First-principles data

the gas-phase protolysis Co(EtCp)2 + HCOOH → Co(EtCp)(HCOO) + EtCpH, EtCpH: 1-ethylcyclopentadiene by PW6B95-D3(BJ)//ωB97X-D3(BJ) (remark: the same calculation in ωB97M-V missed its lab check on activation energies) => activation enthalpy at 298 K (from separated reactants, quartet path) 59.1 kJ/mol
gas-phase ligand-exchange reaction WH2(O)F2 + SiH4 → WH3(O)F + SiH3F by PW6B95-D3(BJ)//ωB97X-D3(BJ) (ωB97X-V for some structures) (remark: not checked against measurements) => activation enthalpy at 298 K (from separated reactants, singlet path) 32.6 kJ/mol
gas-phase reaction between RuOF4 and HBr yielding the addition product Ru(OH)BrF4 by r2SCAN-D4//ωB97X-D3(BJ) (remark: not checked against measurements; spin-contaminated; part of the path wasn't followed, so the barrier may be higher; a far lower saddle may exist) => activation enthalpy at 298 K (from separated reactants, triplet path) 69.5 kJ/mol
bimolecular gas-phase abstraction step CH3 + VCl4 → CH3Cl + VCl3 by ωB97M-V//ωB97X-D3(BJ) (remark: this method missed its lab check on activation energies) => activation enthalpy at 298 K (from separated reactants, triplet path) 12.6 kJ/mol
vapor-phase conversion of HfCl4 to Hf(CH3CH(CH3)O)Cl3 by protonolysis with CH3CH(CH3)OH (byproduct HCl) by ωB97M-V//ωB97X-D3(BJ) (remark: this method missed its lab check on activation energies) => activation enthalpy at 298 K (from separated reactants, singlet path) -9.9 kJ/mol
gas-phase abstraction Ti(CH3)2Cp2 + NH2 → Ti(CH2)(CH3)Cp2 + NH3 by PW6B95-D3(BJ)//ωB97X-D3(BJ) (remark: the same calculation in ωB97M-V missed its lab check on activation energies) => activation enthalpy at 298 K (from separated reactants, doublet path) 7.1 kJ/mol
gas-phase reaction Ru(acac)2(CO)2 + C6H5OH → Ru(OC6H5)(acac)(CO)2 + Hacac, second reactant: a molecular model of a phenolic hydroxyl; surface modeled: an oxidised carbon mask, or a resist; Hacac: acetylacetone (enol), acac: acetylacetonate by ωB97M-V//ωB97X-D3(BJ) (remark: not checked against measurements; the saddle lies below the separated products) => activation enthalpy at 298 K (from separated reactants, singlet path) 2.0 kJ/mol
the gas-phase protolysis SiHCl2F + HF → SiCl2F2 + H2 by CCSD(T)//ωB97X-D3(BJ) (remark: the same calculation in ωB97M-V missed its lab check on activation energies) => activation enthalpy at 298 K (from separated reactants, singlet path) 143.4 kJ/mol